First-principles data

Compound, System, Method, Shortest reacting Ru–C distance at the TS (of 5) [Å], Longest reacting Ru–C distance at the TS (of 5) [Å], Transition-state Ru–Ru distance between the reacting atoms [Å]
bare Ru(0001), "reaction Ru(PhEt)(Et-chd) → Ru(PhEt)* + Et-chd* (Ru(PhEt)(Et-chd) = (1-ethyl-1,4-cyclohexadiene)(ethylbenzene)ruthenium) at a full inhibitor layer of bis(dimethylamino)dimethylsilane (bound by SiMe2(NMe2)2 → SiC6H17N2* + ½ H2; 1.9 per nm²), less one molecule per cell,, 1.57 nm² cell", r2SCAN+rVV10, 2.24, 3.22, 2.79